Task: estimate the LAK on r2SCAN geometries result for a Zn atom (bonded to 4 O; 3.79 Å from the defect) at interstitial H (charge +1; as a hydroxyl; nearest metals Zn at 2.4 Å, Zn at 2.5 Å, Zn at 2.5 Å, In at 2.7 Å and Ga at 2.9 Å) in InGaZnO$_4$ with an amorphous structure (remark: such values missed their lab check; a learned potential made the glass; the sign means little, as η is near 1).
Answer: ⁶⁷Zn quadrupole coupling constant (C_Q) 24.4 MHz

Task: estimate the r²SCAN result for a Zn atom (bonded to 4 O; to 5 O without the defect; 2.32 Å from the defect) at an O vacancy (charge +2; the missing O was bonded to 1 In and 3 Zn; nearest metals In at 2.1 Å, Zn at 2.3 Å, Zn at 2.5 Å, Zn at 2.8 Å and Ga at 3.4 Å) in amorphous mixed oxide of indium, gallium and zinc in the atomic proportions 1:1:2 (remark: such values missed their lab check; a learned potential made the glass).
Answer: ⁶⁷Zn quadrupole coupling constant (C_Q) 23.6 MHz and quadrupolar asymmetry parameter η$_Q$ 0.20

Q: What does HSE06 on r2SCAN geometries give for a Zn atom (bonded to 4 O; 1.94 Å from the defect) at an O vacancy (charge +2; the missing O was bonded to 1 Ga and 3 Zn; nearest metals Zn at 1.9 Å, Zn at 2.4 Å, Ga at 2.8 Å, Zn at 3.0 Å and Zn at 3.1 Å) in amorphous In-Ga-Zn oxide (In:Ga:Zn = 1:3:6) (remark: such values missed their lab check; a learned potential made the glass)?
A: The ⁶⁷Zn quadrupole coupling constant (C_Q) is 32.4 MHz.

Q: What does r2SCAN with semicore states give for a Zn atom (bonded to 4 O at 1.98 to 2.03 Å) in amorphous mixed oxide of indium, gallium and zinc in the atomic proportions 2:1:2 (defect-free quenched configuration #2) (remark: such values missed their lab check; a learned potential made the glass)?
A: The ⁶⁷Zn quadrupole coupling constant (C_Q) is 36.9 MHz.